Calculated properties

Zr3BeB3N (R3m) (spin-orbit: if heavy) was studied in phonons alone in r²SCAN, at 300 K, where its r2SCAN electron-phonon resistivity at 300 K, SOC-corrected where applicable equals 16.21 uOhm cm and its r2SCAN electron mean free path at 300 K, including any spin-orbit correction equals 19.6 nm.
Within r²SCAN+rVV10, Li2BaSiTe4 (I-42m) is found to have a net magnetic moment μ of 0.0 Bohr magnetons per atom.
Within r²SCAN+rVV10, PbSiF6(103) surface (P42/mcm, No. 132) is found to have a γ_surf of 0.5 J m⁻².
CsHgZnF6 (P42/mmc, No. 131) was studied in G₀W₀@r²SCAN, where its band narrowing at EF from r2SCAN to G0W0 equals -17 %, its r2SCAN+G0W0 occupied QP bandwidth equals 6.26 eV and its G0W0 quasiparticle weight at the Fermi level (r2SCAN starting point) equals 0.50.